With r2SCAN+rVV10, we obtain for the etch step (*N)GeF3 + HF(g) → *NH + GeF4(g) (HF breaking the last Ge-N back bond; once the site has reacted with 2 HF; Ge in place of the reacting Si atom; the site also has a dative bond to *NH; the site also has a dative bond to *NH2) on β-Si$_{3}$N$_{4}$(0001) with surface group densities of 6.0 nm⁻² for NH$_{2}$ and 6.0 nm⁻² for NH (periodic slab with a lateral area of 1.50 nm²) (remark: the reference surface relaxed to a lower form) a calculated energy gap E$_{g}$ of the thin slab with its surface states prior to the reaction of 4.16 eV.
Calculations on the etch step *Zn + *OH + HI(g) → *Zn-I + H2O(g) (HI turning OH into H2O) on hydroxylated wurtzite ZnO(10-10), with 3.0 terminal OH, 3.0 bridging OH and 3.0 H2O per nm² (periodic slab with a lateral area of 1.34 nm²) with HSE06-D3(BJ)//r2SCAN+rVV10 yield a calculated energy gap E$_{g}$ of the thin slab with its surface states prior to the reaction of 3.11 eV, an E$_{HOMO}$ (slab, before reaction, vs. vacuum) of -6.80 eV, a pre-reaction lowest unoccupied energy level of the slab with respect to vacuum of -3.69 eV, a calculated gap between the highest occupied and lowest unoccupied levels of the thin slab, surface states included, after the step and loss of any gaseous product of 3.10 eV, a slab HOMO energy vs. vacuum after reaction, with any gas-phase product removed of -7.15 eV and a lowest unoccupied energy level of the slab relative to vacuum after the reaction step and removal of any gaseous product of -4.05 eV.
Calculations on the reaction O-Sn(NMe2)(OH)2* + H2O → O-Sn(OH)3* + HNMe2 (co-reactant's ligand exchange; following O-H* + Sn(NMe2)4 → O-Sn(NMe2)3* + HNMe2 and then O-Sn(NMe2)3* + H2O → O-Sn(NMe2)2(OH)* + HNMe2 and then O-Sn(NMe2)2(OH)* + H2O → O-Sn(NMe2)(OH)2* + HNMe2; the grafted Sn is bonded to one O of the surface) on (101) face of α-cristobalite (SiO$_{2}$) bearing 4.9 single silanols (≡Si–OH) per square nanometre (periodic cell with a 1.63 nm² cross section) with HSE06-D3(BJ)//r2SCAN+rVV10 yield a calculated initial band gap E$_{g}$ of the thin slab with its surface states of 4.50 eV, a pre-reaction HOMO level of the slab relative to E$_{vac}$ of -6.56 eV, a lowest unoccupied energy level of the starting slab with respect to vacuum of -2.05 eV, a calculated thin-slab band gap with surface states for the activated complex of 5.47 eV, a calculated E$_{gap}$ (thin slab, incl. surface states, after reaction, any gas product removed) of 6.22 eV and an energy of the slab's highest occupied state with respect to vacuum after reaction and desorption of any gaseous byproduct of -8.85 eV.
With HSE06-D3(BJ)//r2SCAN+rVV10, we obtain for the etch step (*Si)SiH3 → *SiH + SiH2(g) (SiH2 leaving; once the site has reacted with 2 H2) on hydrogen-passivated Si$_{0.5}$Ge$_{0.5}$(100)-2×1 surface with a single H bonded to every dimer atom (the Si atom with initial neighbours H 1.48 Å, H 1.48 Å, H 1.49 Å, Si 2.35 Å, cleaving both its 1.48 Å and its 2.35 Å bond, 1.22 nm² slab cell) (remark: its k-points omit Γ, so the gap may be too wide; one random arrangement of the alloy; the saddle covers only part of the step) a calculated electronic band gap of the thin slab in the transition structure, with surface states included of 2.21 eV.
With r2SCAN+rVV10, we obtain for the etch step HCl(g) → Cl (on 2 Zr) + H (on 1 O), with the surface's O-Zr formed (HCl splitting its H-Cl bond, starting over Zr and O) on clean (001) face of ZrO$_{2}$ in the monoclinic phase (periodic slab with a lateral area of 1.07 nm²) (remark: the surface is metastable, as it has a lower form) a calculated energy gap E$_{g}$ of the thin slab with its surface states prior to the reaction of 3.98 eV and a calculated band gap of the thin slab with adsorbed products, including surface states of 3.73 eV.
Calculations on the etch step CH2F2(g) → CH2F (on 1 O) + F (on 1 Ge) (CH2F2 breaking its C-F bond) on bare rutile GeO2(110) (1.07 nm² cell) with HSE06-D3(BJ)//r2SCAN+rVV10 (remark: sensitive to the slab's thickness) yield a calculated energy gap E$_{g}$ of the thin slab with its surface states prior to the reaction of 3.49 eV, an E$_{HOMO}$ (slab, before reaction, vs. vacuum) of -9.17 eV, a pre-reaction lowest unoccupied energy level of the slab with respect to vacuum of -5.68 eV, a calculated electronic band gap of the thin slab in the transition structure, with surface states included of 3.55 eV and a calculated band gap of the thin slab with adsorbed products, including surface states of 3.56 eV.
With r2SCAN+rVV10, we obtain for the reaction PH3(g) → PH2* + H* (dissociative adsorption; PH2 goes to the Al atom and H to the N atom) at two top atoms that face each other across a trough (bare Al and bare N) on clean (10$\bar{1}$0) AlN (periodic cell with a 1.23 nm² cross section) (remark: its k-points omit Γ, so the gap may be too wide) a calculated initial band gap E$_{g}$ of the thin slab with its surface states of 3.42 eV, a calculated thin-slab band gap with surface states for the activated complex of 3.10 eV and a calculated thin-slab band gap including surface states with the products adsorbed of 2.59 eV.
With HSE06-D3(BJ)//r2SCAN+rVV10, we obtain for the etch step (*N)(*O)2Si(NH2) + HF(g) → (*O)2SiF(NH2) + *NH (HF breaking the Si-N back bond) on non-crystalline Si$_{2}$N$_{2}$O with functional groups at areal densities of 1.7 nm⁻² (NH$_{2}$), 3.4 nm⁻² (OH) and 3.4 nm⁻² (NH) (Si site with initial bond lengths Si-O 1.63, 1.64 Å and Si-N 1.71, 1.72 Å, breaking the 1.72 Å bond, 1.18 nm² cell) (remark: its edge-sharing tetrahedra may be unusually reactive; one patch of a glass that a learned potential made; one site of one small amorphous model; the surface is metastable, as it has a lower form) a calculated band gap of the thin slab with adsorbed products, including surface states of 5.14 eV.